Simulation summary

Compound; Symmetry; Case; Theory; Remark; Result
reaction Ru(CH2CHCHCH2)(PhEt)* → Ru(cyclo[C(CHCH3)CHCHCHCHCH])(CH2CHCHCH2)* + H* on Ru(0001) precovered with 0.6 PhEt per nm²; -; 1.59 nm² cell, PhEt: ethylbenzene; optB88-vdW//rev-vdW-DF2; "the same calculation in rev-vdW-DF2 missed its lab check on clean surfaces' barriers; a bond is so stretched that an adsorbate may be little more than its pieces; the barrier may be far too high, as the path may not begin at the reactant's lowest pose"; forward activation barrier from the adsorbed reactant 0.72 eV
a-Si3N4 surface at coverages of 4.3 nm⁻² for NH2 and 4.3 nm⁻² for NH; -; etch step (*N)2(*NH)SiF + H2O(g) → (*N)2SiF(OH)···*NH2 (H2O adding across the Si-N back bond (to *NH)), at the Si that starts bonded to F at 1.61, N at 1.70, N at 1.78 and N at 1.82 Å, 1.16 nm² cell; rev-vdW-DF2//r2SCAN+rVV10; "not checked against measurements; its edge-sharing tetrahedra may be unusually reactive; one patch of a glass that a learned potential made; one site of one small amorphous model; other bonds change too; the surface is metastable, as it has a lower form"; ΔE_rxn from isolated reactants to product -2.31 eV
Ti; P63/mmc; close-packed steps (A and B in turn) on the (0001) surface, unreconstructed, one layer high, from the vicinal (0 1 -1 11) surface with terraces 13.8 Å wide, mean of two alternating steps, mean over the Ti atoms with 7 neighbours within 3.41 Å; PBEsol; -; "atomic shift from the bulk-truncated position perpendicular to the vicinal plane (positive toward the vacuum) -0.25 Å; mean signed deviation of bond lengths from their bulk values -3.0 %; centroid of the occupied d-projected DOS with respect to E_F -1.00 eV"
the aqueous conversion of [Co(C6H6O7)(H2O)3]⁺ (octahedral, singlet, ligand bound by 1 alcohol OH and 2 carboxyl O, protonated at carboxyl O and coordinated alcohol O) to [Co(C6H7O7)(OH)(H2O)2]⁺ (octahedral, quintet, ligand bound by 1 alcohol OH and 2 carboxyl O, protonated at carboxyl O ×2 and coordinated alcohol O); -; "balanced by liquid water; ligand, in any protonation state: citrate"; LC-ωPBE-D3(BJ)/SMD//B3LYP-D4 with no outer waters; "not checked against measurements; a species may have a lower form"; standard Gibbs energy difference (products − reactants) at 25 °C 59.1 kJ mol⁻¹
OH-terminated α-cristobalite SiO2(101) with 4.9 OH nm⁻² as single silanols; -; "reaction O-AlMe2* + H2O2 → O-AlMe(OOH)* + CH4 (co-reactant's ligand exchange; following O-H* + AlMe3 → O-AlMe2* + CH4; the grafted Al is bonded to one O and one OH of the surface), 1.63 nm² cell"; HSE06-D3(BJ)//r2SCAN+rVV10; not checked against measurements; "pre-reaction adsorption energy (negative = energetically favorable) -0.79 eV; ΔE_rxn (separated reactants → separated products) -1.20 eV; reaction energy at the best site found, after byproduct desorption and relative to the separated reactants -1.68 eV; relative energy of the adsorbed product state before desorption (separated reactants = 0) -1.07 eV"
tetragonal copper dialuminide (CuAl2); I4/mcm, No. 140; substrate-free layer, 1.12 nm thick, parallel to the (101) plane, 18 atomic layers, both faces Al-terminated and cut 0.34 Å above the next Cu layer, with 4.3 Cl atoms/nm² adsorbed in an ordered layer on the top face, 300 K, current along [1-1-1]; r2SCAN; not checked against measurements; "Sharvin conductance per unit width 6.28 G₀/nm; ballistic conductance normalised to cross-sectional area 0.433 ×10¹⁵ S/m²; conductance per unit cross section relative to bulk in the ballistic limit 0.454; electrical conductivity normalized to the bulk value for the same constant relaxation time 0.293"
gas-phase dissociative electron attachment e⁻ + Cr(CO)4(CNMe) → Cr(CO)3(CNMe)⁻ + CO; -; CNMe: methyl isocyanide; PBE0-D3(BJ)//ωB97X-D3(BJ); not checked against measurements; thermochemical threshold at 0 K 0.39 eV
Al(CH3)3Cl(ads) → Al(CH3)3(ads) + Cl(ads) on the Ni(111) surface; -; -; RPBE//rev-vdW-DF2; "a bond is so stretched that an adsorbate may be little more than its pieces; further bonds break past the saddle"; forward activation barrier from the adsorbed reactant 0.28 eV
missing In atom near the Al2O3/InP(001) interface, In-terminated on the InP side; -; 1.2 Å into the InP from interface 1, the upper cation-terminated (001) face of InP against Al2O3, at a site bonded to 2 O + 2 P, Fermi level at the VBM of InP, against tetragonal In; r2SCAN; "one site in one model; not checked against measurements"; "formation energy, charge state -1 3.20 eV; formation energy, charge state -2 4.55 eV; formation energy, charge state -3 5.92 eV"
a shorted capacitor of wurtzite Al0.67Sc0.33N (0001) between Ti-ended TiN(111) electrodes; -; 8 cation planes thick, ordered alloy with zigzag chains of the rarer cation, rock-salt TiN strained to fit the film, abrupt single-domain model, with Hf in place of all the outermost cations at its top interface; RPBE on r2SCAN+rVV10 geometries; "not checked against measurements; the electrode is strained by up to 5.6%"; "average electron barrier of the two contacts, poled up minus poled down -0.55 eV; E_up − E_down per unit area -0.63 J/m2"
a free-standing (110) film of 6 cation layers cut from rutile (P42/mnm) TiO2; -; 2×1 cell, bare, doped with 1 Si for Ti per 38 Å² cell, dopants in the outermost cation layer; r2SCAN+rVV10; not checked against measurements; "average effective coordination number of Si 4.9; mean Si–ligand bond length 1.761 Å; mean Bader charge q_B of silicon 3.20 e; mean per-bond change in bond vector at large distances from the dopants 0.00 Å"
amorphous oxide of In and Ga in the atomic ratio 1:5; -; "O atom (neighbours Ga at 1.79 Å (which has 4 O), Ga at 1.82 Å (4 O); 3.7 Å from the defect) at an O vacancy (charge +2; the missing O was bonded to 4 Ga; nearest metals Ga at 2.2 Å, Ga at 2.2 Å, Ga at 2.5 Å, Ga at 2.7 Å and Ga at 3.5 Å), 1 eV broadening, energy scale calibrated to ZnO's measured peak"; r2SCAN with half a core hole; "such values missed their lab check; a learned potential made the glass"; "X-ray absorption onset E_onset at the O K edge (0.25 Mb criterion) 531.79 eV; center of gravity of the O K-edge absorption from 528 to 548 eV 538.78 eV; position of the 1st of 3 absorption peaks at the O K edge 535.3 eV; photon energy of O K-edge absorption peak 2 of 3 538.9 eV; E_peak (O K-edge absorption, peak 3 of 3) 546.3 eV"
elementary step CHCC* → CCC* + H* at the Al/Ru-terminated (110) surface of RuAl; -; -; harmonic transition-state theory on rev-vdW-DF2; this method missed its lab check on barriers; "log10(k_f/s⁻¹) at 200 °C 4.9; log10(k_f/s⁻¹) at 300 °C 6.4; log10(k_f/s⁻¹) at 400 °C 7.4; lg(k_rev/s⁻¹) at 300 °C, site-normalised, unit coverages 6.9"
fluorinated (-111)-oriented surface of monoclinic-phase HfO2 with fluorine at 18.3 atoms per square nanometre; -; one impact of a neutral 25 eV Cl atom, incident along the normal, aimed at a point 0.1 Å from the highest Hf atom, on a line that passes 0.54 Å from F 1.8 Å above the top and 0.10 Å from Hf at the top, slab at 0 K, depths below the host's highest atom, negative above it; r2SCAN molecular dynamics; one trajectory, not a mean; "net potential-energy increase ΔE_p after 0.8 fs -0.05 eV; net potential-energy increase ΔE_p after 6.2 fs -0.07 eV; net potential-energy increase ΔE_p after 11.6 fs 0.62 eV; net potential-energy increase ΔE_p after 17.3 fs 5.81 eV; net potential-energy increase ΔE_p after 21.1 fs 9.40 eV; net potential-energy increase ΔE_p after 25.4 fs 6.01 eV"
amorphous CaMgSi2O6; -; reaction Si-O + NH3 → Si-NH2 + H-O of one molecule with one Si-O bond, at one 1.6 Å bond picked as typical, with the attacked Si bonded to 4 O, and the leaving O to 1 Si, 1 Mg and 1 Ca at angles of 118° and 144° to the bond; r2SCAN+rVV10; "not checked against measurements; a learned potential made the glass; other bonds change too; the search is unsure in glasses with a metal"; initial-state energy (molecule next to the bond) referenced to the free gas and the bare glass 0.50 eV
cluster of 2 Fe atoms on the clean rutile TiO2(110) surface; -; lowest form found, unreacted with the surface; rev-vdW-DF2; "the same calculation in r2SCAN+rVV10 missed its lab check; depends on the slab's thickness"; "island binding energy per atom with respect to well-separated adatoms (> 0 if bound) 0.07 eV; energy cost of splitting off one atom as an isolated adatom 0.15 eV; energy per atom relative to the bulk metal 2.07 eV; average binding energy per atom of the supported cluster, free-atom reference (positive = bound) 2.96 eV"